Simulation summary

With r2SCAN meta-GGA, we obtain for ScLuC (R-3m) a formation enthalpy of -0.52 eV/atom.
With HSE06 hybrid DFT, we obtain for Na4GeTe4 (P-421c) a calculated Eg^dir of 1.28 eV and a calculated band gap in the presence of spin-orbit coupling of 1.20 eV.
Calculations on X2-scandium monosilicate with r2SCAN meta-GGA yield a shear elastic modulus of 70 GPa and a modulus of elasticity of 178 GPa.
With r2SCAN meta-GGA, we obtain for Al3CdLiAs4 (P-43m) a bulk modulus of 66 GPa.
With r2SCAN meta-GGA, we obtain for Hf3Sc4O12 (R3) a density of 6.88 g/cm^3, an E_compound − E_competing phases of 14 meV per atom and an atomization energy per atom of 7.46 eV/atom.
With r2SCAN+U, we obtain for Ba7CuFe8As16O44 (P1) a density of 4.62 g/cm^3 and an E_compound − E_competing phases of 40 meV per atom.
With r2SCAN meta-GGA, we obtain for SnZn2GeP4 (I-4) a density of 4.36 g/cm^3, an E_compound − E_competing phases of 7 meV per atom and an atomization energy per atom of 3.23 eV/atom.
Calculations on Hf3ThY6Rb2O18 (P21/m) with r2SCAN+rVV10 yield a formation enthalpy of -3.67 eV/atom.
With r2SCAN meta-GGA, we obtain for ordered PdHg0.75Cd0.25 (I4/mmm) a formation enthalpy of -0.29 eV/atom.
Calculations on Mg2Sr4Sb2S3 (P-3m1) with HSE06 hybrid DFT yield a calculated Eg^dir of 2.24 eV and a calculated band gap in the presence of spin-orbit coupling of 1.31 eV.
Calculations on a (100)-oriented surface of GaCo2Sc4Ge (P4/mmm) with r2SCAN meta-GGA (remark: on the Sc2CoGa side of (100), C next to Sc, H to Co and Sc) yield a r2SCAN activation energy for CH4 dissociation from the gas phase of 0.39 eV and a DFT-r2SCAN transition-state energy for bond cleavage in CH4 of 0.39 eV.
With r2SCAN+rVV10, we obtain for MgBF5 (C2/c) a calculated electronic band gap of 8.46 eV.
Calculations on LaNi2Al3 (P6/mmm) with r2SCAN meta-GGA yield a formation enthalpy of -0.59 eV/atom.
With HSE06 hybrid DFT, we obtain for TiCr2O8 (C2/m) a calculated electronic band gap of 2.80 eV.
Calculations on AgInC2O6 (R-3) with r2SCAN+rVV10 yield a shear elastic modulus of 28 GPa and a modulus of elasticity of 75 GPa.
Calculations on ferroelectric lead bismuth niobate with r2SCAN meta-GGA yield a density of 8.04 g/cm^3, an E_compound − E_competing phases of 0 meV per atom and an atomization energy per atom of 5.43 eV/atom.
Calculations on a (11-20)-oriented surface of ZrLa23 (P63/mcm) with r2SCAN meta-GGA yield a γ_surf of 0.80 J/m^2.
Calculations on V8BaO21 (P-1) with r2SCAN meta-GGA yield a density of 3.67 g/cm^3, an E_compound − E_competing phases of 9 meV per atom and an atomization energy per atom of 5.88 eV/atom.
Calculations on AlMg2LiTe4 (I-42m) with r2SCAN+rVV10 yield a volume per atom of 31.8 Å^3/atom.
With HSE06 hybrid DFT, we obtain for Al2SrC2 (Pnma) a calculated Eg^dir of 1.95 eV and a calculated band gap in the presence of spin-orbit coupling of 1.95 eV.
With r2SCAN meta-GGA, we obtain for interstitial H in Pt3AgSn6 (I4/mmm) a single-atom hydrogen binding energy in the host of -0.65 eV, a change in cell volume induced by one extra hydrogen atom of 9.1 Å3 and a Δμ_tot of the cell upon incorporation of a single H atom of 0.00 μB.
With r2SCAN meta-GGA, we obtain for Li2ZnSnSe2S2 (Pc) a volume per atom of 23.1 Å^3/atom.
With an optimally tuned hybrid with spin-orbit coupling, we obtain for AlSiTe (R-3m) a calculated electronic band gap of 1.63 eV.
With r2SCAN+U, we obtain for ZnMn12Al7Si11O48As (P1) a formation enthalpy of -2.77 eV/atom.